Crystal & System & Method & Remark & Result \\
\hline
the gas-phase ligand exchange SiCl4 + SiH3N(CH3)2 → SiCl3N(CH3)2 + SiH3Cl & - & CCSD(T)//ωB97X-D3(BJ) & not checked against measurements; part of the path wasn't followed, so the barrier may be higher & ΔH‡ (298 K, singlet path, vs. separated reactants) 71.6 kJ mol⁻¹ \\
gas-phase reaction Ge(NEt2)4 + NH3 → Ge(NH2)(NEt2)3 + HNEt2 & - & PBE0-D3(BJ) & not checked against measurements; the barrier from the reactants' complex may be much higher & Δ‡H (one step, 298 K, from separated reactants) 134.6 kJ mol⁻¹; Eyring activation entropy of one step at 298 K and 1 bar, with separated reactants as reference -174 J/(mol K) \\
gas-phase reaction SiBr$_4$ + HI → SiBr$_3$I + HBr & - & r2SCAN-D4//ωB97X-D3(BJ) & the same calculation in ωB97M-V missed its lab check on activation energies & ΔH‡ (298 K, singlet path, vs. separated reactants) 156.8 kJ mol⁻¹ \\
gas-phase reaction Sn(tBu)(NMe2)3 + H2O → Sn(tBu)(NMe2)2(OH) + HNMe2 & - & r2SCAN-D4//PBE0-D3(BJ) & not checked against measurements; the reactants first form a complex; the barrier from the reactants' complex may be much higher & Δ‡H (one step, 298 K, from separated reactants) -21.8 kJ mol⁻¹ \\
gas-phase reaction MoOCl4 + SiH4 → Mo(O)HCl3 + SiH3Cl & - & PBE0-D3(BJ) & not checked against measurements & Δ‡H (one step, 298 K, from separated reactants) 71.4 kJ mol⁻¹; Eyring activation entropy of one step at 298 K and 1 bar, with separated reactants as reference -136 J/(mol K) \\
abstraction HfF$_4$(g) + CH$_3$(g) → HfF$_3$(g) + CH$_3$F(g) & - & PBE0-D3(BJ)//ωB97X-D3(BJ) & the same calculation in ωB97M-V missed its lab check on activation energies; strong spin-orbit coupling is left out & enthalpic barrier at 298 K from infinitely separated reactants along the doublet reaction path 195.9 kJ mol⁻¹ \\
gas-phase reaction Mo(MeCp)(CO)(NO) + cyclo[NHSiH2NHSiH2] → MoH(cyclo[NSiH2NHSiH2])(MeCp)(CO)(NO) & second reactant: a molecular model of a silazane ring of two Si; surface modeled: silicon nitride & PW6B95-D3(BJ)//ωB97X-D3(BJ) & not checked against measurements; a structure keeps a stray imaginary mode & ΔH‡ (298 K, singlet path, vs. separated reactants) -17.0 kJ mol⁻¹ \\
gas-phase reaction B(NEtMe)3 + HF → BF(NEtMe)2 + HNEtMe & - & PBE0-D3(BJ) & not checked against measurements; the barrier from the reactants' complex may be much higher & Δ‡H (one step, 298 K, from separated reactants) 44.9 kJ mol⁻¹; Eyring activation entropy of one step at 298 K and 1 bar, with separated reactants as reference -146 J/(mol K) \\